| Crystal | Symmetry | Case | Functional | Remark | Result |
|---|---|---|---|---|---|
| Nb2WTaC4 | #8 | - | rev-vdW-DF2 | - | density of states within about 0.2 eV of the Fermi level 0.670 states/eV per atom |
| zircon (ZrSiO4) | - | +4.5% biaxial strain parallel to (110), zero out-of-plane strain | HSE | - | calculated smallest direct gap 6.109 eV |
| HfNi4Au | F-43m | - | GGA-PBEsol | - | bulk modulus 216 GPa |
| Ga3GeCN3 | #6 | - | mBEEF | - | energy of formation -0.34 eV per atom |
| AgHfZn4 | #191 | - | HSE | - | calculated band gap 0.00 eV |
| wurtzite BeTe | P63mc | +1.2% biaxial strain in the (0001) plane | GFN1-xTB (tight binding) | - | volume 21.8 Å³ per atom |
| CaMgScWO6 | #8 | - | BEEF-vdW | - | volume 12.0 Å³ per atom |
| Co2HfSi2 | #139 | pressure: 6 GPa | r²SCAN | - | density of states within about 0.2 eV of the Fermi level 0.390 states/eV per atom |
| Sc4ZrCu | #123 | - | r2SCAN+SOC | - | energy of formation -0.07 eV per atom |
| CuNiO2 | #12 | under biaxial strain of -0.5% in the (001) plane | N12 | - | volume 9.2 Å³ per atom |
| Sr4ZrPb3O12 | #2 | - | GGA-PBEsol | - | static permittivity 25.4 |
| ordered CdSe0.75Te0.25 | #160 | - | HISS+SOC | - | calculated band gap 0.93 eV |
| Hf2ZrVN4 | Pmmm | - | r²SCAN | - | net moment 0.27 μB per atom |
| La2AuZnAg2 | Cm | - | HSE | - | energy of formation -0.48 eV per atom |
| AlGaSe5 | I-4 | - | PBEsol+D3(BJ) | without LO-TO splitting | top optical phonon 377 cm⁻¹ |
| CaRh2GaSi | #107 | pressure: 10 GPa | r²SCAN | - | lowest optical phonon at the zone centre (negative if imaginary) 167.8 cm⁻¹ |
| AgAl3As2Te2 | #115 | under biaxial strain of +1.6% in the (100) plane | GGA-PBEsol | - | volume 26.7 Å³ per atom |
| Rh3IrAl4 | #123 | - | GGA-PBEsol | - | energy of formation -1.05 eV per atom |
| CuAuMg6Zn4 | #44 | - | SOGGA | - | energy of formation -0.12 eV per atom |
| HfZrSi2As2 | #99 | - | LAK | - | calculated band gap 0.00 eV |
| HgCd4Se4Te | #44 | fixed HgZn4Se4Te cell | vdW-DF3-opt2 | - | calculated smallest direct gap 0.242 eV |
| Ti6PdSb2 | #189 | - | r²SCAN | - | lattice constant a 7.354 Å; lattice constant c 3.462 Å; density 6.526 g/cm³; mean distance to the nearest neighbour 2.694 Å |
| TiIrAg2 | P4/mmm | - | GGA-PBEsol | - | Drude plasma energy (in the basal plane) 4.311 eV; Drude plasma energy (along c) 2.741 eV; resistivity times mean free path, ρλ (mean over directions) 12.44 10⁻¹⁶ Ω m²; resistivity times mean free path, ρλ (in the basal plane) 10.12 10⁻¹⁶ Ω m²; resistivity times mean free path, ρλ (along c) 23.03 10⁻¹⁶ Ω m²; Poisson's ratio (Hill average) 0.390 |
| Hf2CuNi3Al2 | #115 | - | PET-OMat-S (machine-learned potential) | without LO-TO splitting | top optical phonon 288 cm⁻¹ |